Computed values

formula; symmetry; case; theory; remark; result
grain boundary diffusion of Cu along the Σ5 (210)[001] symmetric tilt grain boundary in fcc Al; -; -; RPBE; the same calculation in r2SCAN missed its lab check; "excess energy of Cu on a substitutional site over the most favorable Cu configuration there 0.23 eV; energy of the Cu–vacancy complex on Al sites above the most stable Cu configuration there 0.44 eV; interstitial or interstitialcy Cu defect energy, with the most stable Cu state there as zero 0.00 eV"
Al/Sc-terminated L12 Al3Sc(210) with a flat, clean surface; -; single primitive cell in the surface plane, no lateral supercell; DFT-r2SCAN; not checked against measurements; interband share of electron reflection 0.24
the gas-phase reaction InMe2(StBu) → InMe2 + StBu; -; -; ωB97M(2)//PBE0-D3(BJ); not checked against measurements; ΔH_diss(298 K) of the bond 315.9 kJ/mol
CH3-terminated amorphous SiO2 (4.1 Si-CH3 nm⁻²); -; reacted hexafluoroacetylacetone (enol) (turned into C6H5F6O2 (with CH3 from the slab, on Si)), surface concentration Γ = 0.69 nm⁻²; r2SCAN on r2SCAN+rVV10 geometries; "one small patch, and a learned potential made the glass; other products may be lower"; adsorbate-induced VL shift vs. the surface before adsorption 0.15 eV
CC(O)C(O)O on the (111) surface of copper; -; -; rev-vdW-DF2; this method missed its lab check; formation energy relative to CH4(g), H2O(g) and H2(g) 7.16 eV
MoAs2; C2/m; r2SCAN structure, axes b < c < a; PBEsol + Boltzmann transport with a constant mean free path; "the same calculation in r2SCAN missed its lab check; so anisotropic that a polycrystal's value can lie far from the mean"; "apparent carrier density 1/(e·abs(⟨R_H⟩)) at 295 K 1.86 ×10²² cm⁻³; Hall mobility per nanometre of carrier mean free path (T = 295 K) 1.36 cm²/Vs"
amorphous ternary oxide containing indium and zinc in a mole ratio of 1 to 3; -; "O atom (bonded to 1 In and 3 Zn; 2.93 Å from the defect) at an O vacancy holding one H (charge -1; as H on metal; the missing O was bonded to 1 In and 3 Zn; nearest metals Zn at 1.5 Å, Zn at 1.8 Å, In at 2.0 Å, Zn at 2.5 Å and Zn at 3.1 Å)"; DFT-r2SCAN; "not checked against measurements; a learned potential made the glass; it may ionize in a larger cell; metals trap two of the electrons, and in HSE06 such forms are almost never as stable as charge +1; without the cell's charged background, about 0.2 eV higher per unit of positive charge; with the core hole its sign may differ"; "initial-state O 1s core-level shift (CLS) from the mean O binding energy in the defect-free film -0.15 eV; ΔE_B(O 1s, initial state) with respect to the same site in the defect-free cell 0.09 eV"
zinc-blende GaAs; F-43m; hydrogen interstitial defect, most favourable atomic arrangement for each defect charge; DFT-HSE06; -; "ΔE_f (q = +1, E_F = E_VBM) at a hydrostatic volume change ΔV/V_0 = -1.5% 90 meV; ΔE_f (q = +1, E_F = E_VBM) at a hydrostatic volume change ΔV/V_0 = +1.5% -86 meV; ΔE_f at -2% biaxial strain in the (001) plane, lowest-energy defect orientation, q = +1, E_F = E_VBM 205 meV; ΔE_f at +2% biaxial strain in the (001) plane, lowest-energy defect orientation, q = +1, E_F = E_VBM -4 meV; strain-induced shift in formation energy for the lowest-energy defect orientation, uniaxial stress along [110], -1% strain, q = +1, E_F = E_VBM 79 meV; strain-induced shift in formation energy for the lowest-energy defect orientation, uniaxial stress along [110], +1% strain, q = +1, E_F = E_VBM -15 meV"
tetragonal BaTiO3; P4mm; N on O's site, on the 2c site with 2 Ti neighbours at a mean 1.99 Å, in the growth that favours it most, with chemical potentials relative to the elements of -1.03 eV for N and -4.11 eV for O; r2SCAN with HSE06 band edges; "the perfect host is probably unstable at 0 K; an unsure finite-size correction; not checked against measurements"; formation energy E_f of the defect with charge +5 for a Fermi level at the top of the valence band -3.30 eV
gas-phase reaction [Pb(OEt)2]2 → 2 Pb(OEt)2; -; -; ωB97M(2)//PBE0-D3(BJ); not checked against measurements; heat of dissociation at 298 K 175.8 kJ/mol
monoclinic ZrO2; P21/c; complex formed by a hydrogen interstitial defect and substitutional silicon on the zirconium site, charge +1, atom: Zr with 7 O at 2.03 to 2.52 Å, 3.1 Å from the defect; HSE06 ΔSCF on r2SCAN geometries; such values missed their lab check, which had only other elements; Zr 3d core-electron binding energy shift (ΔCEBE) relative to the pristine lattice 0.59 eV
rutile (TiO2); -; substitutional gold on the titanium site; DFT-HSE06; -; "d_NN(Au–O) at q = +1 1.97 Å; Au displacement from the ideal lattice site, charge state +1 0.00 Å; d_NN(Au–O) at q = -1 1.99 Å; Au displacement from the ideal lattice site, charge state -1 0.00 Å; d_NN(Au–O) at q = -2 2.11 Å; Au displacement from the ideal lattice site, charge state -2 0.00 Å"
Ir(CH2CHCCH2)Cp adsorbed on Ir(111); -; -; rev-vdW-DF2; -; "adsorbate net charge from Bader charge analysis 0.04 e; Δφ on adsorption at 1.61 nm² per adsorbate -1.28 eV; highest-frequency harmonic mode of the adsorbate 3159 1/cm"
In(NMe2)3 adsorbed on hydroxylated β-Ga2O3(010), with 5.8 terminal OH and 5.8 bridging OH per nm²; -; adsorbed as the whole molecule, 0.73 per square nanometre; RPBE-D3//r2SCAN+rVV10; "not checked against measurements; counts from the monomer, though the vapour can be largely dimers; at best metastable, as a reacted form is lower in r2SCAN+rVV10; a bond of the surface opens"; adsorption energy, defined as E(adsorbate/surface) − E(surface) − E(free adsorbate) -1.98 eV
dissociation of an isolated CHClBrI molecule into CHClI and Br⁻ upon capture of a free electron; -; -; B2GP-PLYP-D3(BJ)//ωB97X-D3(BJ); not checked against measurements; thermodynamic threshold energy at 0 K -0.77 eV
C on S's site in free-standing monolayer 1T-SnS2; -; -; DFT-HSE06; a further charge may be stable; "stable charge state at midgap Fermi level 1 e; stable charge state, max. 1 e; lowest accessible stable charge state q -1 e"
ZrSi2; Cmcm; substitutional aluminum on the silicon site, Si (4c), 1NN: Si, 2.60 Å; r2SCAN + defect scattering theory; not checked against measurements; "average residual resistivity per at.% over crystal directions, dilute limit 4.16 μΩ cm per at.%; Δρ_0,a/c in the dilute limit 2.36 μΩ cm per at.%; dρ_0,b/dc (c → 0) 8.59 μΩ cm per at.%; c-axis residual resistivity per atomic percent in the dilute limit 1.53 μΩ cm per at.%"
aqueous-phase reaction in which peroxyacetic acid oxidizes the Ge-Ge bond of the germanium model cluster GeH2F-GeH3; -; multistep oxidation in 1 M etchant with 3 extra explicit solvent waters; ωB97M-V/SMD//B3LYP-D4; this method missed its lab check; "Gibbs energy change ΔG for forming the prereaction complex from the separated reactants at 25 °C 23.2 kJ/mol; ΔG(INT) vs. separated reactants (adduct, 25 °C) 57.5 kJ/mol; ΔG_PC relative to isolated reactants (T = 25 °C) -356.3 kJ/mol"
GaN (wurtzite), Sc content 8.33% of cation sites; -; cell relaxed to zero stress, single Ga44Sc4N48 SQS, all units switched together via the layered hexagonal phase; DFT (LDA); -; spontaneous polarization P_s (half the switched charge along c) 132.8 μC/cm2
amorphous In-Ga-Zn oxide (In:Ga:Zn = 3:2:1); -; "O atom (bonded to 2 In and 1 Ga; 2.00 Å from the defect) at interstitial H (charge +1; as a hydroxyl; nearest metals In at 2.6 Å, Ga at 2.6 Å, In at 2.8 Å, In at 3.1 Å and In at 3.1 Å)"; DFT-r2SCAN; "such values missed their lab check; a learned potential made the glass; includes a lasting rearrangement of the glass"; "C_Q(¹⁷O) 4.65 MHz; electric field gradient asymmetry parameter 0.23"
gas-phase reaction Ni(CO)2 → Ni(CO) + CO; -; -; a collision-limit estimate on ωB97M-V//PBE0-D3(BJ); not checked against measurements; "log10 of the upper limit to the high-pressure-limit rate constant (s⁻¹) at 200 °C -1.4; log10 of the upper limit to the high-pressure-limit rate constant (s⁻¹) at 300 °C 1.7; log10 of the upper limit to the high-pressure-limit rate constant (s⁻¹) at 400 °C 4.0"
Hf0.5Zr0.5O2, tetragonal, S.G. P42/nmc; -; polar-phase (101) in-plane lattice, ε_∥ = +2%, this phase in its lowest-energy epitaxial orientation, single quasirandom Hf16Zr16O64 supercell; r2SCAN+rVV10; "not checked against measurements; the tetragonal cell is distorted, and is tetragonal only on average"; ε_∞ (mean) 4.89
SiO2 on Si(001); -; "O atom (bonded to 2 Si at 1.61 to 1.62 Å with an angle of 131°; 3.4 Å from the defect's centre; 1.4 Å into the amorphous SiO2 from the interface) at a Si dangling bond (backed by three Si, a model of the Pb1 centre) (charge 0; spin moment 1 μB; 0.7 Å into the Si from the interface) in a stack"; PBEsol ΔSCF on HSE06 geometries; "atoms' shifts narrowly missed their lab check; one small model of the interface; the mean of any spin-split line"; ΔBE(O 1s) vs. the interior mean of defect-free amorphous SiO2 -0.75 eV
gaseous Ru(dmpd)2; -; name: bis(2,4-dimethylpentadienyl)ruthenium; PBE0-D3(BJ)//ωB97X-D3(BJ); "not checked against measurements; the ion is at best metastable"; "adiabatic electron affinity (anion optimises to a rearranged structure) -0.22 eV; anion VDE (rearranged anion structure) 1.23 eV"